Calculated properties

Task: estimate the r2SCAN+rVV10 result for KTlWO4 (space group C2/c).
Answer: volumetric mass density 6.57 g/cc, energy relative to the most stable decomposition products -4 meV/atom and cohesive energy E<sub>c</sub> 5.37 eV atom⁻¹

Task: estimate the r2SCAN result for Re<sub>2</sub>H (space group P-3m1, no. 164).
Answer: volumetric mass density 19.96 g/cc, energy relative to the most stable decomposition products 17 meV/atom, cohesive energy E<sub>c</sub> 5.79 eV atom⁻¹ and density of states at the Fermi level 0.37 per eV per atom

Task: estimate the r2SCAN+rVV10 result for Pb<sub>2</sub>CaAs<sub>2</sub> (space group P-3m1, no. 164).
Answer: volumetric mass density 6.92 g/cc, energy relative to the most stable decomposition products 8 meV/atom, cohesive energy E<sub>c</sub> 3.55 eV atom⁻¹ and density of states at the Fermi level 0.02 per eV per atom

Q: What does r2SCAN+rVV10 give for PdK<sub>2</sub>Te (space group Cmcm, no. 63)?
A: The volumetric mass density is 4.26 g/cc, the energy relative to the most stable decomposition products is 105 meV/atom and the cohesive energy E<sub>c</sub> is 3.00 eV atom⁻¹.

Task: estimate the PBEsol result for Pd<sub>2</sub>Li<sub>3</sub> (space group R-3m, no. 166).
Answer: volumetric mass density 5.83 g/cc and density of states at the Fermi level 0.22 per eV per atom

Q: What does r2SCAN give for NbBO4 (space group I41/amd)?
A: The volumetric mass density is 5.23 g/cc and the cohesive energy E<sub>c</sub> is 6.80 eV atom⁻¹.
Experimentally, NbBO4 (I41/amd) has a density of 5.27 g/cm³ (zircon type, X-ray density).

Q: What does r2SCAN+rVV10 give for MgLa<sub>2</sub>Si<sub>2</sub> (space group P4/mbm, no. 127)?
A: The volumetric mass density is 4.71 g/cc, the energy relative to the most stable decomposition products is -52 meV/atom, the cohesive energy E<sub>c</sub> is 4.71 eV atom⁻¹ and the density of states at the Fermi level is 0.37 per eV per atom.

Task: estimate the r2SCAN+rVV10 result for MgGe2As2S2 (space group P-3m1).
Answer: volumetric mass density 4.06 g/cc and cohesive energy E<sub>c</sub> 3.78 eV atom⁻¹